Calculated properties

We ran r²SCAN+U on the TiVO$_{4}$ (010) surface (space group P2$_{1}$/c, #14) (2 O termination above TiV) and found that its position of filled surface states above the valence band edge is 0.40 eV and its isotropic surface stress f (tensile positive) is 0.8 N/m.

When the (001) surface of MgAu2F8 (space group P21/c) (ending in F over F and Au) is calculated with DFT-r2SCAN, the position of filled surface states above the valence band edge is 1.10 eV and the isotropic surface stress f (tensile positive) is 0.5 N/m.

When the CaV$_{2}$O$_{4}$ (110) surface (space group C222$_{1}$, #20) (O termination above 2 V) is calculated with r²SCAN+U, the position of filled surface states above the valence band edge is 0.42 eV and the isotropic surface stress f (tensile positive) is 0.1 N/m.

When the BaLaAgTe$_{2}$S (100) surface (space group Cmcm, #63) (BaLaAgTe$_{2}$S termination above BaLaAgTe$_{2}$S) is calculated with r²SCAN+rVV10, the position of filled surface states above the valence band edge is 0.25 eV and the isotropic surface stress f (tensile positive) is 0.2 N/m.

We ran DFT-r2SCAN on the (011) surface of PbTi2O5 (space group Pmmn) (ending in O over Pb) and found that its position of filled surface states above the valence band edge is 0.46 eV, its energy of the lowest unoccupied surface state below the CBM is 0.30 eV and its isotropic surface stress f (tensile positive) is 2.3 N/m.

We ran DFT-r2SCAN on the (120) surface of wadsleyite (Mg2SiO4) (space group Imma) (ending in 2 O (out of Mg4O8) over Si, Mg4O6 (out of Mg4O8) and Si) and found that its position of filled surface states above the valence band edge is 0.67 eV, its energy of the lowest unoccupied surface state below the CBM is 1.02 eV and its isotropic surface stress f (tensile positive) is 1.0 N/m.

We ran DFT-r2SCAN on the Ba$_{2}$Cu$_{2}$O$_{5}$ (110) surface (space group Pna2$_{1}$, #33) (O (out of BaO) termination above Cu, Ba, a half-occupied layer of O, Ba (out of BaO) and BaO) and found that its position of filled surface states above the valence band edge is 0.27 eV, its energy of the lowest unoccupied surface state below the CBM is 0.69 eV and its isotropic surface stress f (tensile positive) is 0.5 N/m.

We ran r²SCAN+rVV10 on the Ba$_{4}$Ga$_{4}$SnSe$_{12}$ (110) surface (space group P$\bar{4}$2$_{1}$c, #114) (Se termination above Ga, Se and Se) and found that its position of filled surface states above the valence band edge is 0.19 eV and its isotropic surface stress f (tensile positive) is 0.3 N/m.

We ran r²SCAN+U on the (100) facet of Y$_{2}$MnO$_{4}$(AsO$_{4}$) (space group I$\bar{4}$m2, #119) (2 O termination above Y$_{2}$MnO$_{4}$As) and found that its position of filled surface states above the valence band edge is 0.23 eV and its isotropic surface stress f (tensile positive) is 1.5 N/m.

We ran r²SCAN+rVV10 on the (02$\bar{2}$1) facet of CPO-27-Cu (C$_{8}$H$_{2}$Cu$_{2}$O$_{6}$) (O termination above 2 O (out of HCO$_{2}$), HC (out of HCO$_{2}$) and Cu) and found that its position of filled surface states above the valence band edge is 0.11 eV, its energy of the lowest unoccupied surface state below the CBM is 0.59 eV and its isotropic surface stress f (tensile positive) is 0.3 N/m.

When the Yb$_{2}$(C$_{2}$O$_{4}$)(HPO$_{3}$)$_{2}$·4H$_{2}$O (100) surface (space group P$\bar{1}$, #2) (OH (out of OH$_{2}$) termination above H (out of OH$_{2}$) and O) is calculated with DFT-r2SCAN, the position of filled surface states above the valence band edge is 0.27 eV and the isotropic surface stress f (tensile positive) is 0.6 N/m.

When the (010) surface of C10H8CdCl2N2 (space group Pban) (ending in 2 H over 2 H and Cl) is calculated with r²SCAN+rVV10, the position of filled surface states above the valence band edge is 0.32 eV and the isotropic surface stress f (tensile positive) is -0.1 N/m.

When the (101) surface of CaWO4 (space group I41/a) (ending in O over O, W and O) is calculated with DFT-r2SCAN, the position of filled surface states above the valence band edge is 0.81 eV and the isotropic surface stress f (tensile positive) is 1.0 N/m.

We ran DFT-r2SCAN on the RuSbAs (010) surface (space group Pmn2$_{1}$, #31) (As termination above Ru) and found that its position of filled surface states above the valence band edge is 0.19 eV and its isotropic surface stress f (tensile positive) is -0.4 N/m.

When the GdYO$_{3}$ (012) surface (space group Pnma, #62) (YO termination above O) is calculated with DFT-r2SCAN, the position of filled surface states above the valence band edge is 0.78 eV, the energy of the lowest unoccupied surface state below the CBM is 1.70 eV and the isotropic surface stress f (tensile positive) is 0.1 N/m.

When the RbInS$_{2}$ (110) surface (space group C2/c, #15) (2 S termination above In) is calculated with r²SCAN+rVV10, the position of filled surface states above the valence band edge is 0.79 eV and the isotropic surface stress f (tensile positive) is -0.2 N/m.

We ran r²SCAN+rVV10 on the Bi$_{3}$GaS$_{6}$ (010) surface (space group Cmc2$_{1}$, #36) (2 S termination above S and 3 Bi) and found that its position of filled surface states above the valence band edge is 0.20 eV and its isotropic surface stress f (tensile positive) is -0.4 N/m.

When the o-HfO$_{2}$ (210) surface (space group Pca2$_{1}$, #29) (HfO termination above HfO and O) is calculated with DFT-r2SCAN, the position of filled surface states above the valence band edge is 0.55 eV and the isotropic surface stress f (tensile positive) is -1.6 N/m.

We ran DFT-r2SCAN on the (0001) surface of Ba3MgSb2O9 (space group P63/mmc) (ending in half a plane of Mg over BaO3) and found that its position of filled surface states above the valence band edge is 0.18 eV, its energy of the lowest unoccupied surface state below the CBM is 0.38 eV and its isotropic surface stress f (tensile positive) is -1.5 N/m.

We ran DFT-r2SCAN on the (100) surface of La3SbO3 (space group C2/m) (ending in O over La2Sb) and found that its position of filled surface states above the valence band edge is 0.33 eV and its isotropic surface stress f (tensile positive) is 0.9 N/m.

When the CaCO$_{3}$ (10$\bar{1}$2) surface (space group P321, #150) (O termination above CaCO) is calculated with DFT-r2SCAN, the position of filled surface states above the valence band edge is 0.45 eV and the isotropic surface stress f (tensile positive) is 1.3 N/m.

When the (110) surface of Mg(BF4)F (space group C2/c) (ending in half a plane of F over B, half a plane of F and 2 F) is calculated with DFT-r2SCAN, the position of filled surface states above the valence band edge is 0.10 eV and the isotropic surface stress f (tensile positive) is 0.4 N/m.

When the (10$\bar{1}$) facet of phosphophyllite (Zn$_{2}$Fe(PO$_{4}$)$_{2}$·4H$_{2}$O) (H termination above a half-occupied layer of H and H) is calculated with r²SCAN+U, the position of filled surface states above the valence band edge is 0.27 eV and the isotropic surface stress f (tensile positive) is 0.1 N/m.

We ran r²SCAN+U on the double perovskite Y$_{2}$CoRuO$_{6}$ (010) surface (a half-occupied layer of O termination above a half-occupied layer of O and Y) and found that its position of filled surface states above the valence band edge is 0.35 eV and its isotropic surface stress f (tensile positive) is -0.4 N/m.

We ran DFT-r2SCAN on the (221) surface of BiMg2O2(PO4) (space group Cmcm) (ending in O over O) and found that its position of filled surface states above the valence band edge is 0.63 eV, its energy of the lowest unoccupied surface state below the CBM is 0.15 eV and its isotropic surface stress f (tensile positive) is 1.0 N/m.

We ran DFT-r2SCAN on the α-cristobalite SiO$_{2}$ (001) surface (space group P4$_{1}$2$_{1}$2, #92) (O termination above Si) and found that its position of filled surface states above the valence band edge is 1.54 eV, its energy of the lowest unoccupied surface state below the CBM is 0.29 eV and its isotropic surface stress f (tensile positive) is 0.2 N/m.

When the (112) surface of scheelite SrWO4 (space group I41/a) (ending in O over O) is calculated with DFT-r2SCAN, the position of filled surface states above the valence band edge is 0.34 eV and the isotropic surface stress f (tensile positive) is 0.4 N/m.

When the Ba$_{2}$Si$_{3}$O$_{8}$ (102) surface (space group P2$_{1}$/c, #14) (Ba termination above O and O) is calculated with DFT-r2SCAN, the position of filled surface states above the valence band edge is 0.49 eV and the isotropic surface stress f (tensile positive) is -0.1 N/m.

We ran r²SCAN+U on the Sr$_{2}$FeTaO$_{6}$ (10$\bar{1}$) surface (space group P2$_{1}$/c, #14) (2 O termination above O) and found that its position of filled surface states above the valence band edge is 0.59 eV and its isotropic surface stress f (tensile positive) is 0.8 N/m.

We ran r²SCAN+U on the (10-10) 2H-barium nickelate surface (outermost layer Ba, subsurface O) and found that its position of filled surface states above the valence band edge is 0.16 eV and its isotropic surface stress f (tensile positive) is 1.2 N/m.

When the C$_{20}$H$_{24}$N$_{2}$O$_{14}$Rb$_{2}$ (1$\bar{1}$1) surface (space group P$\bar{1}$, #2) (H (out of HO$_{2}$) termination above a half-occupied layer of H, HO, HO, 2 O (out of HO$_{2}$) and H) is calculated with r²SCAN+rVV10, the position of filled surface states above the valence band edge is 0.20 eV, the energy of the lowest unoccupied surface state below the CBM is 0.13 eV and the isotropic surface stress f (tensile positive) is 0.2 N/m.

We ran DFT-r2SCAN on the LaAu$_{3}$F$_{12}$ (10$\bar{1}$1) surface (space group R$\bar{3}$c, #167) (F termination above F and F) and found that its position of filled surface states above the valence band edge is 0.55 eV and its isotropic surface stress f (tensile positive) is 0.4 N/m.